Computed values

Formula	Space group	Functional	Density of states within about 0.2 eV of the Fermi level [states/eV per atom]	Shear modulus (Hill average) [GPa]	Young's modulus (Hill average) [GPa]	Poisson's ratio (Hill average)	Longitudinal speed of sound in a polycrystal [km/s]	Transverse speed of sound in a polycrystal [km/s]
Y4AsSbBi2	No. 10	DFT-PBEsol	0.158	38.23	96.15	0.258	4.047	2.312